Q: What does DD-RSH-CAM give for the point defect Zn_N in MgN₂Zn₂ (P3̄m1, No. 164) (remark: further charges may be stable)?
A: The (+3/+2) thermodynamic transition level above the valence band edge is 1.39 eV, the (+3/+2) thermodynamic transition level below the conduction band edge is 0.23 eV, the (+2/+1) thermodynamic transition level above the valence band edge is 1.61 eV and the (+2/+1) thermodynamic transition level below the conduction band edge is 0.01 eV.